Calculated properties

Task: estimate the r2SCAN meta-GGA result for Sc6Si10O29 in P-1.
Answer: formation energy -3.30 eV/atom

Task: estimate the r2SCAN meta-GGA result for the Ta2W2B(1 1 1) surface in Cmcm.
Answer: surface energy 3.28 J/m2

Task: estimate the r²SCAN+U result for Mn3FeO4 in C2/m.
Answer: formation energy -1.83 eV/atom

Q: What does r2SCAN meta-GGA give for SrTa4O8 in Cm?
A: The magnetic moment is 0.00 μB/atom.

Q: What does the RPA on the rivals' mixture (on r²SCAN's orbitals) give for Sn2Sb2Se5 in P-3m1?
A: The energy above the rivals' mixture by the RPA is 45 meV per atom.

Q: What does HSE06+D3 give for HfI2 in P63/mmc?
A: The calculated band gap is 0.69 eV.

Task: estimate the r²SCAN+U result for Fe5O6 in P-1.
Answer: shear modulus 65 GPa and Young's modulus 167 GPa

Task: estimate the r²SCAN+rVV10 result for the PtGe2S2(0001) surface in R-3.
Answer: surface energy 0.98 J/m2

Q: What does r2SCAN meta-GGA give for Cs4HgGa2GeTe8 in Cc?
A: The bulk modulus is 17 GPa.

Task: estimate the r2SCAN meta-GGA result for SrNdGaO4 in Cmcm.
Answer: electronic permittivity behind the polarons 4.18

Q: What does r²SCAN+rVV10 give for Al2Si5C5N2 in R3m?
A: The density is 3.24 g/cm³, the energy above competing phases is 33 meV/atom and the cohesive energy is 6.37 eV/atom.

Q: What does r2SCAN meta-GGA give for Ca2MgPd6 in Fm-3m?
A: The density is 7.40 g/cm³, the energy above competing phases is 176 meV/atom, the cohesive energy is 3.88 eV/atom and the states at Fermi level is 0.28 per eV per atom.

Q: What does r2SCAN meta-GGA give for Hf3H8 in R-3m?
A: The density is 10.82 g/cm³, the energy above competing phases is 25 meV/atom, the cohesive energy is 3.87 eV/atom and the states at Fermi level is 0.23 per eV per atom.

Task: estimate the r2SCAN meta-GGA result for α-NbO2.
Answer: free path beyond which half of the heat is carried at 300 K by the Boltzmann equation in r2SCAN 25.8 nm and share of the heat-carrying phonons' scattering that is by four-phonon collisions at 300 K by the Boltzmann equation in r2SCAN 4.0 %

Task: estimate the r2SCAN meta-GGA result for CsAgIn2Te4 in C2/c.
Answer: volume 39.3 Å³/atom

Q: What does r²SCAN+U give for BeAl2TiO6 in Pnma?
A: The bulk modulus is 231 GPa.